Within r2SCAN+rVV10, a cubic TiN(100)/cubic TiCoSb(100) stack (remark: this method failed a lab check: work of separation) is found to have a work of separation per unit area of 2.20 J m-2.
β-Ga2O3/β-In0.5Al0.5GaO3, (001) orientation, at the in-plane lattice constant of β-Ga2O3 was studied in a dielectric-dependent hybrid+SOC (remark: this method failed a lab check: barrier for holes), where its valence band offset E_v(β-Ga2O3) − E_v(β-In0.5Al0.5GaO3) equals -0.166 eV.
Y2HTe (space group P63mc) was studied in r2SCAN+rVV10, where its modulus of rigidity equals 43 GPa and its Young's modulus E equals 105 GPa.
Within HSE06+SOC, Mg0.125Zn0.875O/Cd0.1875Zn0.8125O on Cd0.25Zn0.75O(0001) is found to have a conduction band offset E_c(Cd0.1875Zn0.8125O) − E_c(Mg0.125Zn0.875O) of -0.553 eV, a calculated band gap E_g of Mg0.125Zn0.875O of 2.75 eV and a calculated band gap E_g of Cd0.1875Zn0.8125O of 1.97 eV.